Simulation summary

Crystal  Symmetry  System  Theory  Remark  Result
oxygen interstitial defect in amorphous In-Ga-Zn oxide of metal composition In:Ga:Zn = 2:1:2  -  where the defect of charge 0 is a peroxide species, first O coordinated to Zn at 1.95 Å and In at 2.14 Å, second to In at 2.17 and 2.34 Å  HSE06 (relaxed in HSE06)  a learned potential made the glass; not checked against measurements, and a related check on crystals missed; one site in one model  transition level below conduction band (0/-1) 0.25 eV
cristobalite-like GeSe2  I-42d  Mn on Ge's site  HSE06  a further charge may be stable; this method missed its lab check  highest stable charge 0.00 e; lowest stable charge -2 e
decomposition of NiCl2* to NiCl* + Cl* over silicon-terminated NiSi2(111) with preadsorbed hydrogen (7.8 atoms/nm²)  -  surface cell area 1.15 nm²  harmonic transition-state theory on rev-vdW-DF2  this method missed its lab check on clean surfaces' barriers; the layer rearranges into a higher form than its reference, and a lower one may exist  log10 of the reaction probability per collision from the gas (300 °C, if the layer doesn't block it) 0.0
wurtzite GaN  P63mc  Fe on Ga's site next to Si on Ga's site, charge 0, C1 symmetry, local vibrational mode: the 6th highest of 8, in a phonon gap  r²SCAN  -  angle of the motion from the c axis (for the defect's Si) 71 degrees
3C-SiC  F-43m, #216  substitutional F on the C site (F_{C}), 1 × 10²⁰ cm⁻³ defects in the +2 charge state, 1 unpaired electron each, excluding scattering by free carriers  PBEsol (partly with r2SCAN force constants) + T-matrix and Boltzmann transport  the same calculation in r2SCAN missed its lab check on dopants that give free carriers; the defect's scattering is probably a little low; leaves out scattering by the defect's spin or reorientation; may not be converged in the phonon mesh; from a small supercell, whose images affect the defect strongly; rough, as an atom is too loosely held to be harmonic  lattice thermal conductivity at 200 K 231 W/(m K); lattice thermal conductivity at 400 K 152 W/(m K); lattice thermal conductivity at 600 K 113 W/(m K)
pristine surface of amorphous Al2O3  -  C atom (in C2H5S; bonded to 3 H and C) of reacted EtSH (split into C2H5S (on Al) and H (on O)), adsorbed at a surface density of 0.90 × 10¹⁴ per cm²  r2SCAN on r2SCAN+rVV10 geometries  one small patch, and a learned potential made the glass; other products may be lower  Bader charge of C (ground state) 0.03 e; Bader charge of C (with the core hole, counting its charge) -1.11 e; adsorbate's gain of Bader electrons with the core hole (which overstates the charge transfer) 0.07
the reaction SiHCl2* → SiHCl* + Cl* on Si/Ti-terminated Ti5Si3(0001)  -  -  optB88-vdW//rev-vdW-DF2  the same calculation in rev-vdW-DF2 missed its lab check; the program warned about an electronic state; no saddle was found on the path  energy of the proposed path's top above the adsorbed reactant 0.35 eV
hafnon (HfSiO4)  -  pair made of substitutional F on the O site and substitutional Y on the Hf site (F_{O}–Y_{Hf}), q = -1, S = 1/2, approximate Cs symmetry  HSE06  this charge is never the stable one  net spin on all the F atoms 0.00 electrons; net spin on all the Hf atoms 0.06 electrons; net spin on all the O atoms 0.41 electrons; net spin on all the Si atoms 0.53 electrons; net spin on all the Y atoms 0.00 electrons
dissociation of adsorbed Rh(CH2CHCH2)3 to adsorbed Rh(CH2CHCH2)2 and CH2CHCH2 on the Rh(211) surface with NH preadsorbed at a coverage of 7.9 nm⁻²  -  surface cell area 1.78 nm²  harmonic transition-state theory on rev-vdW-DF2  this method missed its lab check on clean surfaces' barriers; may be too fast, as any rise to the separated fragments isn't counted  log10 of the reaction probability per collision from the gas (300 °C, if the layer doesn't block it) 0.0
Hf(cyclo[CCHCHCHCH])CpCl2 adsorbed on Si-terminated HfSi(210) (axes b < c < a)  -  -  rev-vdW-DF2  an adsorbate's ring lies on the surface, and has nearly left its metal  net Bader charge on the adsorbate -1.05 e; work function change on adsorption (one adsorbate per 2.14 nm²) -0.35 eV; highest harmonic wavenumber of the adsorbate 3162 cm-1
amorphous indium gallium oxide with an atomic In:Ga ratio of 2:1  -  In atom (bonded to 7 O; to 6 O without the defect; 3.49 Å from the defect) at interstitial H (charge -1; as a hydroxyl; nearest metals In at 2.6 Å, In at 2.6 Å, In at 2.6 Å, Ga at 2.8 Å and In at 2.9 Å)  r²SCAN  not checked against measurements; a learned potential made the glass; it may ionize in a larger cell; metals trap two of the electrons, and in HSE06 such forms are almost never as stable as charge +1; without the cell's charged background, about 0.2 eV higher per unit of positive charge; with the core hole its sign may differ  initial-state In 1s binding-energy shift (relative to its element's mean in the defect-free film) -0.09 eV; initial-state In 1s binding-energy shift (relative to the same atom without the defect) -0.18 eV
gas-phase proton-transfer reaction WCl5I + HI → WCl4I2 + HCl  -  -  PW6B95-D3(BJ)//ωB97X-D3(BJ)  the same calculation in ωB97M-V missed its lab check on activation energies  activation enthalpy at 298 K (from separated reactants, singlet path) 107.4 kJ/mol
amorphous indium gallium zinc oxide with an atomic ratio of In:Ga:Zn = 2:1:1  -  O atom (bonded to 1 In, 1 Ga and 1 Zn; 2.49 Å from the defect) at interstitial H (charge -1; as a hydroxyl; nearest metals Ga at 2.4 Å, In at 2.5 Å, Ga at 2.7 Å, Zn at 2.7 Å and In at 2.7 Å)  r²SCAN  not checked against measurements; a learned potential made the glass; metals trap two of the electrons, and in HSE06 such forms are almost never as stable as charge +1; includes a lasting rearrangement of the glass; without the cell's charged background, about 0.2 eV higher per unit of positive charge; with the core hole its sign may differ  initial-state O 1s binding-energy shift (relative to its element's mean in the defect-free film) -0.15 eV; initial-state O 1s binding-energy shift (relative to the same atom without the defect) -0.10 eV
interstitial B at the coincidence interface of B20 CoSi(001) with Ta-terminated WC-type TaN(0001)  -  one solute per 1.54 nm² of interface, lattice-matched at 8:21 surface cells with a 0° twist, mismatch strain of -0.5% and -1.5% taken up by TaN  RPBE  not checked against measurements; an idealized interface, with no sites tried inside the TaN; the interface was relaxed in a higher electronic state  segregation energy from an interstitial site in bulk CoSi (negative if bound) (most stable site) -2.54 eV
beta-Ga2O3  C2/m, #12  pair made of substitutional Cl on the O site and substitutional Zn on the Ga site (Cl_{O}–Zn_{Ga}), charge +1, spin 1/2, on the Ga site with 4 O at a mean 1.84 Å and the O site with 3 Ga at a mean 1.91 Å, about C1 symmetry, nucleus: Ga with 4 O at 1.81 to 1.89 Å, 3.26 Å from the atom with the most spin  PBEsol on HSE06 geometries  -  net spin on the atom (in its Voronoi cell) -0.001 electrons
amorphous indium gallium zinc oxide with an atomic ratio of In:Ga:Zn = 2:1:3  -  O atom (neighbours Zn at 2.04 Å (which has 5 O), In at 2.07 Å (4 O), In at 2.12 Å (5 O), Zn at 2.14 Å (5 O); 2.73 Å from the defect) at an O vacancy (charge 0; the missing O was bonded to 2 In and 1 Zn; nearest metals In at 1.7 Å, In at 2.2 Å, Zn at 2.4 Å, In at 3.0 Å and In at 3.1 Å)  LAK on r2SCAN geometries  such values missed their lab check; a learned potential made the glass; the sign means little, as η is near 1  quadrupole coupling C_Q of ¹⁷O -3.31 MHz; field-gradient asymmetry η 0.99